Calculated properties

TaNbCu3Al3 (P4mm), Li substituting for Cu (next to 2 Al, 6 Cu, 2 Nb and 2 Ta), 1 in 12 / WC / density of states within about 0.4 eV of the Fermi level: 0.567 states/eV per atom
Cd4NaAs3 (R-3m) / vdW-DF3-opt1 / density of states within about 0.4 eV of the Fermi level: 0.091 states/eV per atom
Y3RhGa3Sn2, (10-10) film, about 12 Å thick (on the ordered crystal's own axes) / SG4 / density of states within about 0.2 eV of the Fermi level: 0.507 states/eV per atom
Chevrel-phase YMo6S8 (R-3), neutral Y-on-Mo antisite, 30-atom cell, from the pure elements / DFT-PBEsol / formation energy: 0.06 eV
Zn3YP3 (P63/mmc), v_Y (q = 0), 42 atoms per supercell / DFT-r2SCAN / mean outward shift of the defect site's first shell of neighbours: 0.040 Å / largest shift of a host atom: 0.527 Å
Ti2CaO4 (Cmcm), Ag_Ca, 1 out of 6 / DFT-r2SCAN / substitution energy: 4.43 eV
Sc2Sb2S3Te3 (Pm) / rev-vdW-DF2 / volume: 27.3 Å³/atom
Sn2VS2Se4 (Cm), ultrathin sheet, 2 layers thick / HSEsol / largest spin moment on one atom: 1.377 μB
MgPb3S2Se2 (R3m), (11-20) surface, 4.1 Å film / DFT-r2SCAN / ionization energy: 5.32 eV
Ni5Co6Ir (Immm) / PBEsol+DMFT / largest lasting moment of a d shell in the paramagnet: 1.054 μB / largest instantaneous moment of a d shell: 1.694 μB / mass enhancement of the quasiparticles: 2.591
Cd2Ge2PBi3 (C2) / DFT-r2SCAN / density of states within about 0.4 eV of the Fermi level: 0.100 states/eV per atom
Ni4Cr (110) surface (I4/m), 7.8 Å thin film / DFT-r2SCAN / surface energy: 2.90 J/m2
TmKS2 (11-20) surface (R-3m), 6.0 Å thin film / DFT-PBEsol / work function: 4.21 eV
NiGe4 (P4/nbm) / DFT-PBEsol / volume: 16.4 Å³/atom
ScYO3 (001) surface (Pnma), 8.1 Å thin film / HSE12 / calculated smallest direct gap: 5.537 eV
CuZr2Hf (P4/mmm), Zr_i (q = 0), 32 atoms per supercell / HISS / density of states within about 0.4 eV of the Fermi level: 0.722 states/eV per atom
Ca2WO5 (C2), (001) surface, 21.5 Å film / BLYP / electron affinity: 1.37 eV
Rh5Sc6Ge (Immm) / r2SCAN+rVV10 / formation energy: -1.00 eV/atom
Au5BiS4 (P-1), P substituting for S (2-fold site), 1 in 12 / DFT-HSE06 (remark: doubtful: it includes the strain energy of another functional's geometry) / substitution energy: 0.90 eV
Mo2S3Se (Pmc21), v_S (q = 0) (site 2 of 3), 24 atoms per supercell / r2SCAN+D3(BJ) / mean outward shift of the defect site's first shell of neighbours: -0.024 Å / largest shift of a host atom: 0.039 Å
Al4CuPt3Ca2 (P-4m2), Ca_Pt (q = 0) (5-fold site), 30-atom supercell, elemental reference states / r2SCAN+SOC (remark: doubtful: it includes the strain energy of another functional's geometry) / formation energy: 4.30 eV
NiTi3 (001) surface (Cmcm), 4.1 Å thin film / DFT-PBEsol / density of states within about 0.2 eV of the Fermi level: 1.520 states/eV per atom
Mg2Y3Ag (P4/mmm), (110) surface, 7.8 Å film / DFT-r2SCAN / work function: 3.55 eV
Pd3S (Cmcm), Sb_Pd (10-fold site), 8.33% Sb-doped / PBEsol+DMFT / largest lasting moment of a d shell in the paramagnet: 0.039 μB / largest instantaneous moment of a d shell: 0.741 μB